Calculated properties

We ran DFT (LDA) on antipolar orthorhombic (Pbca) HfO2 with N on 1.56% of the anion sites and H on 1.56% of the anion sites (Hf₃₂O₆₂NH periodic cell, no epitaxial constraint, relaxed lattice) (remark: not checked against measurements) and found that its energy above the polar orthorhombic phase (Pca2_1) is -17.2 meV per formula unit.